Computed values

With GGA-PBEsol, we obtain for AgSnSb (P3m1) (+0.5% biaxial strain in the (0001) plane) a mean atomic volume of 24.5 A^3/atom.